First-principles data

Task: estimate the r2SCAN on HSE06 geometries result for substitutional Re on the Hf site (Re_Hf) in monoclinic hafnium oxide (charge +2, spin 1/2, about C1 symmetry, nucleus: Hf with 7 O at 2.03 to 2.24 Å, 3.43 Å from the atom with the most spin).
Answer: Voronoi spin population of the atom 0.006 electrons

Task: estimate the r2SCAN on HSE06 geometries result for a Cl–P defect pair (Cl_C–P_Si) in 4H-silicon carbide (4H polytype, charge -1, spin 1/2, on the hexagonal site of C and the quasi-cubic site of Si, about C1 symmetry, nucleus: Si with 4 C at 1.88 to 1.89 Å, 2.68 Å from the atom with the most spin).
Answer: Voronoi spin population of the atom 0.057 electrons